Calculated properties

Q: What does DFT-HSE06 give for C on O's site in amorphous TiO2 (mean over sites) (remark: this method failed its lab check; a learned potential made the glass)?
A: The effective Hubbard U in charge state +1 is -0.33 eV.

Q: What does r2SCAN with HSE06 band edges give for Nb on Mg's site in LaMg2NbN4 (space group Pmn21) (in the growth that favours it most)?
A: The ΔH_f (E_F = E_VBM + E_g/2) is 0.57 eV.

Q: What does r2SCAN+rVV10 give for C2/m BiSe2(10-1) on P-3m1 CaMg2Sb2(0001)?
A: The W_sep is 0.63 J/m^2.

Q: What does r2SCAN with HSE06 band edges give for Ba-site K in Ba2(BO3)Br (space group P-3m1) (Wyckoff 2d, x = 1/3, y = 2/3, z = 0.7, chemical potentials most favourable to this defect) (remark: further charges may be stable)?
A: The ΔH_f (E_F = E_VBM + E_g/2) is -0.31 eV.

Task: estimate the r2SCAN+rVV10 with HSE06 band edges result for tetragonal Pb2ZrTiO6 (110) [perovskite (100)] with a tetragonal InGaP2 (001) [zincblende (100)] overlayer.
Answer: CBO (InGaP2 − Pb2ZrTiO6) 0.00 eV

Q: What does r2SCAN with spin–orbit coupling give for La2Fe2O5S2 (space group C2/m)?
A: The μ_orb of Fe (spins ∥ a) is 0.017 μ_B and the Fe orbital moment for magnetization along the b axis is 0.017 μ_B.

Task: estimate the DFT-r2SCAN result for chromium(III) carbodiimide (space group R-3c) (temperature: 300 K).
Answer: median mean free path of heat carriers 75 nm, median v_g (heat carriers) 3.7 km s⁻¹ and median heat-carrier lifetime 17 ps

Task: estimate the r2SCAN with HSE06 band edges result for Cl on O's site in Li7TaO6 (space group R3) (site 9b at 0.06 0.35 0.93, in the growth that favours it most) (remark: further charges may be stable).
Answer: ΔH_f (E_F = E_VBM + E_g/2) 0.83 eV

Task: estimate the r2SCAN with HSE06 band edges result for Bi-site Ni in Bi2O2(SO4) (space group C2/c).
Answer: E_CBM - E(2-/3-) 0.56 eV

Task: estimate the r2SCAN+rVV10 result for amorphous As19Te34Se47 (at.%).
Answer: formation energy E_f 0.040 eV atom⁻¹

Q: What does HSE06 with spin–orbit coupling give for holes in C6H4Ag2N4 (space group P21/c)?
A: The highest power factor normalised by the relaxation time at 600 K is 17 ×10¹⁰ W/(m K² s) and the highest power factor normalised by the relaxation time at 900 K is 23 ×10¹⁰ W/(m K² s).

Q: What does DFT-r2SCAN give for BaAg2SiSeS3 (space group P1)?
A: The S rms displacement from equilibrium along a, ⟨u_a²⟩^(1/2), at 298 K is 0.110 Å, the u_rms(S) along b at 298 K is 0.115 Å and the r.m.s. amplitude of thermal vibration of S along the c-axis at T = 298 K is 0.112 Å.

Task: estimate the r2SCAN+rVV10 with HSE06 band edges result for cubic PbSe (100) with a tetragonal AgAlSe2 (101) overlayer (remark: this method missed its lab check).
Answer: CBO (AgAlSe2 − PbSe) 1.63 eV

Task: estimate the DFT-r2SCAN result for the 193Ir Mössbauer spectrum of BaIrZn2Sn (space group P4/mmm).
Answer: quadrupole splitting ΔE_Q of Ir 1.13 mm/s, iridium electric field gradient (V_zz) 7.35 ×10²¹ V/m² and (V_xx − V_yy)/V_zz at the Ir site 0.00

Task: estimate the r2SCAN with spin–orbit coupling result for Y4CoCu3 (space group P4/mmm).
Answer: magnetocrystalline anisotropy coefficient -0.044 MJ/m³ and magnetic anisotropy energy (MAE) -0.045 meV per magnetic atom

Task: estimate the HSE06 with spin–orbit coupling result for NaZn4As3 (space group R-3m).
Answer: relaxation-time-normalized electrical conductivity of the undoped crystal at room temperature 7.3e-06 ×10¹⁸ per Ω m s